First-principles data

When AgCuRhTiO4 (space group P21/c, #14) is calculated with r2SCAN+U, the calculated band gap is 0.00 eV. We ran r2SCAN+U+rVV10 on MnInO(AsO4) (space group Pnnm, #58) and found that its calculated band gap is 0.38 eV.